Simulation summary

| Formula | Space group | Functional | Result |
|---|---|---|---|
| Ce2ONSe | P3m1 | r²SCAN | magnetisation 0.12 T; spin polarisation at Fermi level 100 % |
| Sc2ZrAlC | P4/mmm | r²SCAN | volume 18 Å³/atom |
| PdCu5Zn4 | C2/m | r²SCAN | elastic constant (C46) 6.4 GPa |
| CuAgAuGa | F-43m | r²SCAN | wavelength (dip in reflectance) 540 nm; reflectance (dip in reflectance) 30 % |
| ordered Hf3In0.25Al0.75 | P4/mmm | r²SCAN | electrons per atom (filled shells, Al 3p) 2.4; band centre from the Fermi level (filled shells, Al 3p) -2.66 eV |
| Fr2TlCrF6 | Fm-3m | r2SCAN+U | other spins edge below the valence band top 1.02 eV; other spins edge above the conduction band bottom 0.72 eV |
| V3Rh3Pt2 | Immm | r²SCAN | largest spin moment within a sphere 0.97 μB |
| Ca8InSn2 | C2/m | r²SCAN | calculated band gap 0.0 eV |